When hexagonal Fe4Ni3 (space group P6/mmm, hexagonal) is calculated with r2SCAN meta-GGA, the average Fe Bader charge is 0.28 e and the average Ni Bader charge is -0.37 e.